Calculated properties

AlNTi2 (P63/mmc), O interstitial, P_H2O = P_H2 = 1 bar, solid solution only, compounds not considered; DFT-r2SCAN (remark: not checked against measurements; beyond the dilute limit, so only a formal value); base-10 logarithm of the solid solubility of oxygen at 100 °C in atoms per matrix atom 17.3; base-10 logarithm of the solid solubility of oxygen at 400 °C in atoms per matrix atom 8.4; base-10 logarithm of the solid solubility of oxygen at 800 °C in atoms per matrix atom 4.4
titanium monocarbide (Fm-3m), O interstitial, O on the C site with the host atom pushed off it, p(H2O) = p(H2) = 1 bar, assuming no compound formation; r2SCAN+rVV10 on rescaled r2SCAN geometries (remark: not checked against measurements); base-10 logarithm of the solid solubility of oxygen at 100 °C in atoms per matrix atom -16.0; base-10 logarithm of the solid solubility of oxygen at 400 °C in atoms per matrix atom -9.5; base-10 logarithm of the solid solubility of oxygen at 800 °C in atoms per matrix atom -6.3